* ZrMoIr2Si2 (Pmc21), (010) surface, 14.5 Å film: DFT-PBEsol WF 3.9 eV